DFT results

Crystal & Symmetry & Method & Remark & Hole self-trapping energy [eV] \\
\hline
In2AlN3 & Cmc21 & r2SCAN & no self-trapped carrier was found & 0.00 \\